Simulation summary

compound	symmetry	theory	result
Zr2Rh3Si	R-3m	r2SCAN	average Bader volume of Zr 13.8 Å^3; average Bader volume of Rh 18.2 Å^3; average Bader volume of Si 13.0 Å^3
monoclinic potassium bismuth tungstate	#15	r2SCAN	average Bader volume of K 19.3 Å^3; average Bader volume of Bi 16.5 Å^3; average Bader volume of W 9.2 Å^3; average Bader volume of O 13.9 Å^3
monoclinic intermetallic VCuZn3	#12	r2SCAN	average Bader volume of V 12.0 Å^3; average Bader volume of Cu 13.7 Å^3; average Bader volume of Zn 13.9 Å^3
Ca2Pd2In	Cmmm	r2SCAN	average Bader volume of Ca 14.4 Å^3; average Bader volume of Pd 26.7 Å^3; average Bader volume of In 36.1 Å^3
cubic nickel tin boride Ni6Sn2B	#225	r2SCAN	average Bader volume of Ni 11.5 Å^3; average Bader volume of Sn 15.8 Å^3; average Bader volume of B 6.8 Å^3
monoclinic intermetallic Y3Pd7	#12	r2SCAN	average Bader volume of Y 13.7 Å^3; average Bader volume of Pd 19.9 Å^3
orthorhombic intermetallic Pt2RhAl	#65	r2SCAN	average Bader volume of Pt 18.9 Å^3; average Bader volume of Rh 14.4 Å^3; average Bader volume of Al 5.4 Å^3
Cd5SeS4	R3m	r2SCAN+rVV10	average Bader volume of Cd 20.9 Å^3; average Bader volume of Se 33.2 Å^3; average Bader volume of S 29.8 Å^3